r²SCAN+rVV10 run on OH-terminated amorphous SiO2 (4.1 OH nm⁻²), band of the bend of OH bonded to Si (mixed with the Si-O stretch of OH bonded to Si; the lower in wavenumber of 2 such; one mode per cell) at the reacting site before the step O-H* + O-Hf(C5H5)(NMe2)2* → (O)2Hf(C5H5)(NMe2)* + HNMe2 (earlier: HfCp(NMe2)3 binds at O-H and loses NMe2 as HNMe2), in-plane cell area of 1.5 nm² (remark: one small patch, and a learned potential made the glass) finished: contribution of the assigned motion to the band = 62 %
r²SCAN+rVV10 run on wurtzite Al0.67Sc0.33N(0001) capacitor with short-circuited Mo(110) electrodes, 8 cation planes thick, ordered alloy with zigzag chains of the rarer cation, bcc Mo strained to fit the film, abrupt single-domain model, with 1/3 H added for each outermost cation at its top interface, polarized away from the top interface, at the interface that the polarization points away from (remark: not checked against measurements) finished: maximum N–cation rumpling at the film's termination (positive for N outward) = 0.89 angstrom
PBEsol ΔSCF on r²SCAN geometries run on CuAu-type In0.5Ga0.5As, rhenium substituting for gallium, In and Ga in alternate (001) planes (the real alloy is mostly random), charge 0, atom: Ga with 4 As at 2.48 to 2.51 Å, 4.1 Å from the defect (remark: such values missed their lab check, which had only other elements; one k-point can split like atoms by about 0.3 eV) finished: Ga 2p core-level shift (CLS) referenced to the ideal bulk crystal = -0.15 eV
HSE run on interstitial O near the interface of amorphous SiO2 on amorphous InGaZnO4 (model 2), 4.0 Å into the amorphous InGaZnO4 from interface 2, bonded to 2 In + 1 Zn at charge +1, bonded to 2 In + 1 Zn at charge -2, Fermi level at the VBM of amorphous InGaZnO4, against O2 molecules (remark: one site in one model; the defect moves or rebonds away from this site; not converged with the cell's size; its depth differs with its charge; not checked against measurements) finished: ΔH_f (q = -1) = 2.77 eV
LAK on r²SCAN geometries run on gallium zinc oxide (amorphous, 5 Ga per 1 Zn), Ga atom (bonded to 4 O; 3.53 Å from the defect) at interstitial H (charge -1; as H on metal; nearest metals Zn at 1.7 Å, Ga at 1.7 Å, Ga at 2.6 Å, Ga at 2.6 Å and Ga at 3.3 Å) (remark: such values missed their lab check; a learned potential made the glass; usually not the lowest form at this charge) finished: C_Q(⁷¹Ga) = 15.7 MHz
GGA-PBEsol run on Cu (space group Fm-3m), solute Au on the (111) surface, unreconstructed, with the B step (close-packed, with a triangular microfacet), on the vicinal (332) surface with terraces 11.7 Å wide, one Au per 7.6 Å of step, with Au in place of a top-layer Cu atom in the terrace's middle finished: vertical distance above the unrelaxed terrace plane = 0.16 angstrom, d_min(Au-Cu) = 2.57 angstrom
PBE0-D3(BJ)//ωB97X-D3(BJ) run on gas-phase ion-pair formation e⁻ + NbCl4(OiPr) → NbCl4⁻ + OiPr⁺ (rearranged) + e⁻ (remark: not checked against measurements) finished: thermodynamic threshold (T = 0 K) = 6.38 eV
GGA-PBEsol run on cubic molybdenum (space group Im-3m), foreign Sb atom on the (110) crystal face, (5 4 -1) vicinal without reconstruction, Sb adatoms on 11.5 Å wide terraces separated by steps running along [1-11], Sb–Sb spacing 8.1 Å parallel to the steps (remark: converged only to about 0.04 eV) finished: work-function shift Δφ with respect to the clean surface = 0.01 eV
r²SCAN run on ordered Hf0.5Zr0.5O2 (space group Pc), complex formed by an oxygen-site vacancy and lanthanum substituting for zirconium, ordered alloy, ground-state structure in each charge state (remark: not checked against measurements) finished: relaxation volume of the defect with charge 0 = 8.1 Å3
HISS run on V_O near the SiO2/polar-face 4H-SiC interface (model 3), 3.2 Å into the amorphous SiO2 from interface 1, the Si face (0001) of 4H-SiC against SiO2, site bonded to 2 Si (remark: one site in one model; shallow levels aren't counted) finished: equilibrium charge state for E_F = E_VBM of 4H-SiC = 2 e, defect charge state with the Fermi level at the conduction band edge of 4H-SiC = 0.00 e
PBEsol on HSE06 geometries run on zircon-type ZrSiO4, complex formed by an oxygen-site vacancy and fluorine substituting for oxygen, charge 0, spin 1/2, about Cs symmetry, nucleus: F with 2 Zr at 2.09 to 2.28 Å and 1 Si at 2.33 Å, part of the defect, 2.33 Å from the atom with the most spin (remark: this charge is never the stable one; in a test radical the isotropic part was over 25% off the all-electron value) finished: ¹⁹F isotropic hfc constant = 347 MHz, ¹⁹F dipolar hyperfine coupling T (A∥ = A_iso + 2T) = 43.7 MHz
a mean-field microkinetic model on optB88-vdW//rev-vdW-DF2 (worse than guessing on published processes) run on thermal ALD of ZrAl3 on Al-terminated D023-ZrAl3(110) from Zr(N(CH3)2)4, then Al(C2H5)3, doses: 10 Pa for 2 s then 100 Pa for 10 s, with 5 s purges (remark: this model missed its lab check; growth from the precursor alone may be false; the model has no sink for the precursor's carbon, so any that stays limits growth; saturation is unsure, as dense layers rebuild the surface; unlimited, CVD-like growth from an endless supply of gas, with solid ZrC favoured; the co-reactant alone keeps depositing its own metal; the precursor alone deposits more if its residues can form a compound) finished: net Al growth per cycle at 300 °C = 8.1 atoms/nm², net Zr growth per cycle at 300 °C = 2.7 atoms/nm²
transition-state theory on rev-vdW-DF2//r²SCAN+rVV10 run on otherwise hydrogen-covered silicon (001)-(2×1) surface, reaction GeH3Cl(g) → GeH3* + Cl* (dissociative adsorption) at neighbouring atoms of two dimers in one row (bare Si and bare Si), A = 2.36 nm² per surface cell (remark: r2SCAN+rVV10 missed its lab check on barriers) finished: common logarithm of the barrier-crossing frequency per free site, in s⁻¹, from the gas at 1 Torr and 600 °C = 4.3, common logarithm of the barrier-crossing frequency per free site, in s⁻¹, from the gas at 1 Torr and 800 °C = 4.0, common logarithm of the barrier-crossing frequency per free site, in s⁻¹, from the gas at 1 Torr and 1000 °C = 3.7, log k (base 10, s⁻¹) referenced to the adsorbed state, T = 400 °C = 11.4, log k (base 10, s⁻¹) referenced to the adsorbed state, T = 600 °C = 11.6, log k (base 10, s⁻¹) referenced to the adsorbed state, T = 800 °C = 11.8
LAK with a full core hole on r²SCAN geometries run on amorphous In-Ga-Zn oxide (In:Ga:Zn = 1:3:6), O atom (neighbours Ga at 1.80 Å (which has 4 O), Zn at 1.91 Å (4 O), Zn at 1.92 Å (4 O)), defect-free, quenched sample 6, 1 eV broadening, energy scale calibrated to ZnO's measured peak (remark: such values missed their lab check; a learned potential made the glass) finished: oxygen K-edge photoabsorption onset (defined by σ reaching 0.25 Mb) = 532.28 eV, center of mass of the O K-edge XAS spectrum between 528 and 548 eV = 538.68 eV, photon energy of the 1st of 4 absorption maxima at the oxygen K edge = 534.0 eV, O K-edge absorption peak energy (2nd of 4 peaks) = 536.3 eV, position of the 3rd of 4 oxygen K-edge X-ray absorption peaks = 540.0 eV, oxygen K-edge absorption peak energy (4th of 4 peaks) = 547.1 eV
HSE06 on r²SCAN geometries run on indium gallium oxide (amorphous, 1 In per 2 Ga), O atom (bonded to 3 Ga; 3.33 Å from the defect) at an O vacancy (charge +2; the missing O was bonded to 1 In and 2 Ga; nearest metals Ga at 2.0 Å, Ga at 2.1 Å, In at 2.2 Å, Ga at 3.3 Å and Ga at 3.5 Å) (remark: such values missed their lab check; a learned potential made the glass) finished: nuclear quadrupole coupling constant C_Q of ¹⁷O = 6.20 MHz
LAK on r²SCAN geometries run on amorphous Ga-Zn oxide (Ga:Zn = 2:1), H atom (neighbours Ga at 1.58 Å (which has 3 O); nearest O at 2.79 and 2.84 Å) at an O vacancy holding one H (charge 0; as H on metal; the missing O was bonded to 3 Ga; nearest metals Ga at 2.2 Å, Ga at 2.3 Å, Ga at 2.4 Å, Ga at 2.7 Å and Zn at 3.0 Å) (remark: not checked against measurements; a learned potential made the glass; this form is never the stable one in HSE06) finished: one-third of the trace of the ¹H hyperfine tensor = 38.3 MHz, ¹H HFCC (smallest-magnitude principal component) = 35.1 MHz, principal hyperfine parameter A_ii of ¹H (second largest in magnitude) = 36.9 MHz, ¹H A-tensor principal value (largest by absolute value) = 42.9 MHz
LAK on r²SCAN geometries run on Sb-substituted diamond (Fd-3m, Sb/(Sb+C) = 3.12%, Sb content 5.5×10²¹ cm⁻³), neutral dopants arranged periodically, fixed undoped r2SCAN cell, without spin-orbit interaction (remark: not checked against measurements) finished: dopant scattering strength for electrons 0.34 eV from the band edge at scattering vector 1.25 Å⁻¹, as rms matrix element times cell volume = 22 eV Å³
PBEsol ΔSCF on r²SCAN+rVV10 geometries run on hydroxylated anatase TiO2(001), with 4.7 terminal OH per nm², Ti atom (in I2Ti; bonded to 2 I, and to 2 O of the surface) of the adsorbed product of the step O-H* + O-TiI3* → (O)2TiI2* + HI (earlier: TiI4 binds at O-H and loses I as HI), coverage 0.78 per nm² (remark: its lab check passed, but had no case like this; the real surface's full reconstruction is left out; the product may have lower forms; less sure for a transition metal in a compound) finished: Ti 2p3/2 core-level shift with respect to the substrate line = -0.86 eV
r²SCAN run on orthorhombic Hf0.5Zr0.5O2 thin film between (111)-oriented TiN electrodes, O atom (bonded to 2 Hf at 2.06 to 2.11 Å and 1 Zr at 2.07 Å; 2.4 Å from the defect's centre; 3.6 Å into the orthorhombic Hf0.5Zr0.5O2 from the electrode's outer plane that the polarization points away from) at F on O's site (1.4 Å outside the electrode's outer plane that the polarization points away from) in a stack (remark: one small model of the interface; atoms move off their sites; the stack's own moments are left out) finished: ground-state net Bader charge on the oxygen atom = -1.32 e, core-hole-induced increase in on-site electron occupation for bands within about 1 eV of E_F = 0.00
HSE06 on r²SCAN geometries run on amorphous indium gallium zinc oxide with an atomic ratio of In:Ga:Zn = 4:1:1, O atom (bonded to 3 In and 1 Zn at 1.97 to 2.31 Å), non-defective cell, melt-quench realization 5 (remark: such values missed their lab check; a learned potential made the glass) finished: nuclear quadrupole coupling constant C_Q of ¹⁷O = -0.95 MHz
TASK run on interstitial H near the interface of pseudomorphic Al0.5Ga0.5N on GaN(0001), 2.6 Å into the Al0.5Ga0.5N from interface 2, the N face, (000-1), of GaN against Al0.5Ga0.5N, bonded to 1 Ga + 1 N at charge +1, bonded to 1 Al + 2 Ga at charge -1 (remark: one site in one model; one charge is only metastable; the same calculation in HSE06 missed its lab check) finished: thermodynamic charge transition level ε(+1/0) referenced to the GaN valence band maximum = 3.25 eV
ωB97M-V/SMD//B3LYP-D4 run on acidic Al–O hydrolysis (cluster: AlF2(H2O)-OAl(OH)2(H2O), model for: Al2O3, etchant: aq. H3O⁺), 3 more waters included explicitly, 1 mol dm⁻³ etchant, proceeds by hydrolysis (remark: this method missed its lab check; includes the metal's uptake of water; the metal may hold too few waters; forms with a further bridge, which can be much lower, were left out) finished: electronic energy change on forming the reactant complex from the isolated reactants = -141.5 kJ mol⁻¹, transition-state electronic energy for Al–O bond cleavage relative to separated reactants = -93.3 kJ mol⁻¹, ΔE_elec of the product complex vs. separated reactants = -118.4 kJ mol⁻¹
B3LYP-D4/C-PCM run on Si-O bond-breaking step in wet etching of Ga silicate by aqueous HF2⁻ (cluster model SiF3-OGa(OH)2(H2O)), 1 M etchant, 3 more waters treated explicitly, associative channel (remark: this method missed its lab check; the metal has fewer neighbors than in many solids, so may react far more easily than its film; the metal may hold too few waters; forms with a further bridge, which can be much lower, were left out) finished: Gibbs free energy increase at 25 °C between the two points that define the ωB97M-V barrier = 50.7 kJ mol⁻¹
GGA-PBEsol run on cubic iridium (space group Fm-3m), foreign Co atom on the (111) crystal face, substitutional Co in the topmost Ir layer at the base of a close-packed step (type B, triangular microfacet), Co–Co spacing 8.1 Å along the step, unreconstructed vicinal (332) with 12.5 Å terraces finished: μ(Co) = 1.3 Bohr magnetons